Simulation summary

H4MnPO5F [P-1], neutral O vacancy (site 2 of 5), 24-atom cell, from the pure elements | rVV10 | defect formation energy 4.2 eV
monoclinic TiVO4 [P2_1/m] | PBEsol | lowest zone-center optical phonon frequency (negative if imaginary) 32.49 cm⁻¹